DFT results

With r2SCAN on r2SCAN+rVV10 geometries, we obtain for a surface Al atom (bonded to 3 O, and to F of the adsorbate; 0.3 Å above the adsorbate-free surface's top heavy atom) beside intact adsorbed XeF2 on pristine α-Al$_2$O$_3$(0001) (at a coverage of 0.73/nm²) (remark: at best metastable, as a reacted form is lower) a net Bader charge of the aluminum atom in the ground state of 2.49 e and a Bader charge of Al with the core hole (hole charge included) of 3.00 e.